Crystal & Space group & Theory & V/N [Å^3/atom] \\
\hline
LiBeAl3Si33C36 & Cm & r²SCAN & 10.3 \\